compound  symmetry  case  functional  ε(0)  experiment
ferroelectric lithium tantalate  R3c  -  DFT-r2SCAN  37.5  static permittivity 43 (trigonal, single crystal)
chalcopyrite MgSnP<sub>2</sub>  -  +3.6% uniaxial strain along [110]  r²SCAN+D3(BJ)-ATM  10.7  -
Na<sub>7</sub>BiO<sub>6</sub>  R3  -  DFT-r2SCAN  8.6  -
CsTiO6Cl  P312  +1.2% biaxial strain in the (0001) plane  DFT-r2SCAN  12.7  -